First-principles data

formula & symmetry & system & functional & remark & result \\
\hline
Zr$_{2}$NbMn$_{8}$Al & P3m1 & - & GGA-PBEsol & doubtful: differences from other cells or methods may come from unequal k-meshes, smearings or other settings & spin polarization around the Fermi energy 3.03 %; maximum spin magnetic moment on a single atom 0.852 μ_B \\
Mn$_{2}$NiAu(110) surface & P4/mmm & 6.3 Å thick & GGA-PBE & doubtful & spin polarization around the Fermi energy -34.87 % \\